DFT results

r²SCAN run on BaMo3As3 (No. 176) finished: imaginary part of the interband dielectric function at 0.5 eV = 26, imaginary part of the interband dielectric function at 0.75 eV = 10, imaginary part of the interband dielectric function at 1 eV = 8.3, imaginary part of the interband dielectric function at 1.25 eV = 7.3, imaginary part of the interband dielectric function at 1.5 eV = 9.2, imaginary part of the interband dielectric function at 2 eV = 13
r²SCAN run on Hf2Ti4TaNb2 (P-1) finished: imaginary part of the interband dielectric function at 0.5 eV = 82, imaginary part of the interband dielectric function at 0.75 eV = 56, imaginary part of the interband dielectric function at 1 eV = 43, imaginary part of the interband dielectric function at 1.25 eV = 38, imaginary part of the interband dielectric function at 1.5 eV = 36, imaginary part of the interband dielectric function at 2 eV = 30
r²SCAN run on HfZn2Al3 (No. 65) finished: imaginary part of the interband dielectric function at 0.5 eV = 27, imaginary part of the interband dielectric function at 0.75 eV = 22, imaginary part of the interband dielectric function at 1 eV = 24, imaginary part of the interband dielectric function at 1.25 eV = 30, imaginary part of the interband dielectric function at 1.5 eV = 31, imaginary part of the interband dielectric function at 2 eV = 35
r²SCAN run on Li6Ir2Ga (No. 166) finished: imaginary part of the interband dielectric function at 3 eV = 9.9, imaginary part of the interband dielectric function at 5 eV = 2.8
r²SCAN run on Ca3Al2Ge2 (C2/m) finished: imaginary part of the interband dielectric function at 0.5 eV = 7.3, imaginary part of the interband dielectric function at 0.75 eV = 10, imaginary part of the interband dielectric function at 1 eV = 14, imaginary part of the interband dielectric function at 1.25 eV = 13, imaginary part of the interband dielectric function at 1.5 eV = 17, imaginary part of the interband dielectric function at 2 eV = 14
r²SCAN run on Ba3CaZn3 (No. 63) finished: imaginary part of the interband dielectric function at 3 eV = 4.0, imaginary part of the interband dielectric function at 5 eV = 3.3
r²SCAN run on Pt6GaSn (I-42m) finished: imaginary part of the interband dielectric function at 0.5 eV = 13, imaginary part of the interband dielectric function at 0.75 eV = 21, imaginary part of the interband dielectric function at 1 eV = 26, imaginary part of the interband dielectric function at 1.25 eV = 29, imaginary part of the interband dielectric function at 1.5 eV = 33, imaginary part of the interband dielectric function at 2 eV = 45
r²SCAN run on Y2ZrIn (P4/mmm) finished: imaginary part of the interband dielectric function at 0.5 eV = 61, imaginary part of the interband dielectric function at 0.75 eV = 37, imaginary part of the interband dielectric function at 1 eV = 29, imaginary part of the interband dielectric function at 1.25 eV = 31, imaginary part of the interband dielectric function at 1.5 eV = 30, imaginary part of the interband dielectric function at 2 eV = 18
r²SCAN run on Nb2Ru3Zn (No. 65) finished: imaginary part of the interband dielectric function at 0.5 eV = 36, imaginary part of the interband dielectric function at 0.75 eV = 31, imaginary part of the interband dielectric function at 1 eV = 28, imaginary part of the interband dielectric function at 1.25 eV = 28, imaginary part of the interband dielectric function at 1.5 eV = 27, imaginary part of the interband dielectric function at 2 eV = 34
r²SCAN run on Mg3Ir2PtIn3 (No. 189) finished: imaginary part of the interband dielectric function at 0.5 eV = 79, imaginary part of the interband dielectric function at 0.75 eV = 61, imaginary part of the interband dielectric function at 1 eV = 36, imaginary part of the interband dielectric function at 1.25 eV = 30, imaginary part of the interband dielectric function at 1.5 eV = 17, imaginary part of the interband dielectric function at 2 eV = 11
r²SCAN run on Ca2GaSn2 (No. 127) finished: imaginary part of the interband dielectric function at 0.5 eV = 57, imaginary part of the interband dielectric function at 0.75 eV = 48, imaginary part of the interband dielectric function at 1 eV = 39, imaginary part of the interband dielectric function at 1.25 eV = 22, imaginary part of the interband dielectric function at 1.5 eV = 16, imaginary part of the interband dielectric function at 2 eV = 19
r²SCAN run on indium metal (In) (No. 63) finished: imaginary part of the interband dielectric function at 3 eV = 3.8, imaginary part of the interband dielectric function at 5 eV = 1.0
r²SCAN run on BaPt4Ga2 (No. 136) finished: imaginary part of the interband dielectric function at 0.5 eV = 30, imaginary part of the interband dielectric function at 0.75 eV = 29, imaginary part of the interband dielectric function at 1 eV = 30, imaginary part of the interband dielectric function at 1.25 eV = 21, imaginary part of the interband dielectric function at 1.5 eV = 19, imaginary part of the interband dielectric function at 2 eV = 23
r²SCAN+rVV10 run on CaLa2SnO (No. 123) finished: imaginary part of the interband dielectric function at 3 eV = 10, imaginary part of the interband dielectric function at 5 eV = 6.3
r²SCAN run on Y3Ni2Ru (No. 123) finished: imaginary part of the interband dielectric function at 3 eV = 11, imaginary part of the interband dielectric function at 5 eV = 10
r²SCAN run on Th2Al2C3 (Pnnm) finished: imaginary part of the interband dielectric function at 0.5 eV = 2.1, imaginary part of the interband dielectric function at 0.75 eV = 6.0, imaginary part of the interband dielectric function at 1 eV = 11, imaginary part of the interband dielectric function at 1.25 eV = 9.9, imaginary part of the interband dielectric function at 1.5 eV = 15, imaginary part of the interband dielectric function at 2 eV = 18
r²SCAN run on Ta4PtC2 (No. 63) finished: imaginary part of the interband dielectric function at 0.5 eV = 79, imaginary part of the interband dielectric function at 0.75 eV = 62, imaginary part of the interband dielectric function at 1 eV = 47, imaginary part of the interband dielectric function at 1.25 eV = 38, imaginary part of the interband dielectric function at 1.5 eV = 29, imaginary part of the interband dielectric function at 2 eV = 21
r²SCAN run on MgNi3P2 (No. 12) finished: imaginary part of the interband dielectric function at 3 eV = 11, imaginary part of the interband dielectric function at 5 eV = 7.6
r²SCAN run on Zn4Ga5Al2 (No. 12) finished: imaginary part of the interband dielectric function at 0.5 eV = 176, imaginary part of the interband dielectric function at 0.75 eV = 110, imaginary part of the interband dielectric function at 1 eV = 81, imaginary part of the interband dielectric function at 1.25 eV = 61, imaginary part of the interband dielectric function at 1.5 eV = 50, imaginary part of the interband dielectric function at 2 eV = 32
r²SCAN run on AgMnOTe (No. 129) finished: imaginary part of the interband dielectric function at 3 eV = 7.7, imaginary part of the interband dielectric function at 5 eV = 6.4
r²SCAN run on Sr2Ir3InGa4 (No. 115) finished: imaginary part of the interband dielectric function at 3 eV = 9.9, imaginary part of the interband dielectric function at 5 eV = 5.2
r²SCAN run on MoPt6Al (No. 123) finished: imaginary part of the interband dielectric function at 0.5 eV = 63, imaginary part of the interband dielectric function at 0.75 eV = 51, imaginary part of the interband dielectric function at 1 eV = 34, imaginary part of the interband dielectric function at 1.25 eV = 34, imaginary part of the interband dielectric function at 1.5 eV = 39, imaginary part of the interband dielectric function at 2 eV = 38
r²SCAN run on Pd6Au5As (No. 71) finished: imaginary part of the interband dielectric function at 0.5 eV = 57, imaginary part of the interband dielectric function at 0.75 eV = 55, imaginary part of the interband dielectric function at 1 eV = 39, imaginary part of the interband dielectric function at 1.25 eV = 34, imaginary part of the interband dielectric function at 1.5 eV = 29, imaginary part of the interband dielectric function at 2 eV = 17
r²SCAN+rVV10 run on PtRhS4 (No. 12) finished: imaginary part of the interband dielectric function at 3 eV = 17, imaginary part of the interband dielectric function at 5 eV = 4.8